formula  symmetry  case  method  atomic volume [Å³ per atom]
Cs1 I2 O6 Rb1  Pm  -  MACE-MPA-0+D3(BJ) (machine-learned potential)  20
S1 Se3 Ta1 W1  P-3m1  at 2 gigapascals  r2SCAN+D3(BJ)-ATM+SOC  20
GeCl3F3Si  C2/m  at 3 GPa  PET-MAD-S 1.6+D3(BJ) (machine-learned potential)  19
hafnium titanium iridium oxide Hf2TiIrO8  C2/m  -  r2SCAN meta-GGA  12